With r²SCAN, we obtain for the (131) surface of PrNi₄Ru in Cmmm, orthorhombic a work function φ of 4.0 eV.
Calculations on the (150) surface of MnPtB in Cmcm, orthorhombic with r²SCAN yield a work function φ of 4.8 eV.
Calculations on the (130) surface of LaY₂IrN in Cmcm, orthorhombic with r²SCAN yield a work function φ of 2.9 eV.
With r²SCAN, we obtain for the (101̄0) surface of CrZr₂VN₄ in P6₃/mmc, hexagonal a work function φ of 2.9 eV.
With r²SCAN, we obtain for the (201̄) surface of zirconium diphosphide (ZrP₂) in C2/m, monoclinic a work function φ of 4.2 eV.
With r²SCAN, we obtain for the (101) surface of CoNi2B in Pnma a work function φ of 4.6 eV.
Calculations on the (102) surface of Ti₅Ga₂ in P2₁/m, monoclinic with GGA-PBEsol yield a work function φ of 3.9 eV.
Calculations on the (21̄1̄2) surface of IrPd₈Au₃Sb₁₂ in P3̄1m, trigonal with r²SCAN yield a work function φ of 4.7 eV.
Calculations on the (121) surface of Pa3O in Immm with r²SCAN yield a work function φ of 3.2 eV.
Calculations on the (0001) surface of PtSn4Te2 in P-3m1 with r²SCAN yield a work function φ of 4.8 eV.
With r²SCAN, we obtain for the (101̄0) surface of Ir₂B in P6₃/mmc, hexagonal a work function φ of 5.4 eV.
Calculations on the (210) surface of LiPtPb in F4̄3m, cubic with r2SCAN+rVV10 yield a work function φ of 4.0 eV.
With r²SCAN, we obtain for the (112̄0) surface of GdRh₃ in R3̄m, rhombohedral a work function φ of 4.0 eV.
Calculations on the (130) surface of Zr₃As in P4₂/n, tetragonal with r²SCAN yield a work function φ of 3.5 eV.
Calculations on the (001) surface of Mo₃As in P4/nmm, tetragonal with r²SCAN yield a work function φ of 4.7 eV.
With r²SCAN, we obtain for the (110) surface of L10 PtCd a work function φ of 4.4 eV.
With r²SCAN, we obtain for the (100) surface of MnAs₂ in Pnnm, orthorhombic a work function φ of 4.9 eV.
Calculations on the (100) surface of Zr₃Pt₂CuIn₂Sb in I4̄m2, tetragonal with r²SCAN yield a work function φ of 4.0 eV.
With r2SCAN+rVV10, we obtain for the (010) surface of Pd8Au7In3 in Amm2 a work function φ of 4.9 eV.
With r²SCAN, we obtain for the (110) surface of Ru2GaAl in Fm-3m a work function φ of 4.7 eV.
With GGA-PBEsol, we obtain for the (101) surface of manganese monoboride (MnB) in Cmcm, orthorhombic a work function φ of 5.1 eV.
Calculations on the (210) surface of NbGe in P2₁3, cubic with r²SCAN yield a work function φ of 4.4 eV.
With r²SCAN, we obtain for the (101) surface of Er₆Cu₂Al in Immm, orthorhombic a work function φ of 3.6 eV.
With r²SCAN, we obtain for the (0001) surface of Hf₂Zr₂Hg₂C₃ in R3̄m, rhombohedral a work function φ of 4.1 eV.